DFT results

formula  system  theory  remark  mean Bader net atomic charge on lanthanum [e]  mean Bader net atomic charge on hafnium [e]  mean Bader net atomic charge on oxygen [e]
polar o-HfO2 with 6.25% of the cations replaced by La and 1.56% of the O sites left vacant as compensation  (111) film at -3% biaxial strain, one quasi-random Hf30La2O63 cell  r²SCAN+rVV10  -  2.14  2.72  -1.36
vacancy-compensated 12.5 cation% La-doped HfO2 in the polar Pca21 structure (3.12% of O sites vacant, dopants grouped on neighbouring cation sites)  stress-free, Hf28La4O62 cell  r²SCAN+rVV10  the polar phase is strongly distorted  2.15  2.72  -1.37